| Formula | Space group | System | Method | Remark | Result |
|---|---|---|---|---|---|
| GeTa2O6 | Cc | - | DFT-r2SCAN | - | bulk modulus K 123 GPa |
| TcZnO3F3 | P2_1 | - | DFT-HSE06 | - | computed electronic band gap 3.83 eV |
| Ni5Ca4SrB5N5 | P4/n | - | r2SCAN+rVV10 | - | shear modulus of elasticity 78 GPa; elastic modulus (E) 196 GPa |
| YHfN (yttrium hafnium nitride) | R-3m | - | DFT-r2SCAN | - | shear modulus of elasticity 60 GPa; elastic modulus (E) 154 GPa |
| Cu2YLaO2Se2 | P4mm | - | DFT-r2SCAN | - | bulk modulus K 86 GPa |
| Mn-Fe-Al compound MnFeAl2 | I4/mmm | (100) face | DFT-r2SCAN | - | work function 4.54 eV |
| K5As4 | P21/c | - | r2SCAN+rVV10 | the magnetic order is undecided | net spin moment 0.11 μB per atom |
| TiV2O6 (titanium vanadium oxide) | Cm | - | r2SCAN+U | - | ρ 4.15 g/cm3; E_hull (compound itself excluded from the hull) 91 meV atom⁻¹ |
| Cd2Zn2S4HBr | P2_1/m | - | r2SCAN+rVV10 | - | formation energy from the elements -0.78 eV per atom |
| LaPaNi2Si2 (lanthanum protactinium nickel silicide) | P-3m1 | - | DFT-r2SCAN | - | shear modulus of elasticity 41 GPa; elastic modulus (E) 111 GPa |
| NaLi3O2 | P4/nmm | - | DFT-r2SCAN | - | formation energy from the elements -1.82 eV per atom |
| TlLa2BiO7 (thallium lanthanum bismuth oxide) | Imma | - | DFT-r2SCAN | - | net spin moment 0.00 μB per atom |